Computed values

* MeSH adsorbed on bare Si(100), with buckled dimers (p(2×2)), coverage 0.85 per nm², reacted: split into CH3S (on Si) and H (on Si), 1 S-H bond opened: r2SCAN+rVV10 (remark: this method missed its lab check; other products may be lower) reactive chemisorption energy, gas-phase reference (negative = exothermic) -2.79 eV
* GeCl4 adsorbed on hydroxylated monoclinic HfO2(-111), with 2.3 terminal OH and 2.3 bridging OH per nm², coverage 0.76 per nm², reacted: split into GeCl3 (on Hf and O) and Cl (on Hf), 1 Ge-Cl bond opened: HSE06-D3//r2SCAN+rVV10 (remark: not checked against measurements; other products may be lower) reactive chemisorption energy, gas-phase reference (negative = exothermic) -2.16 eV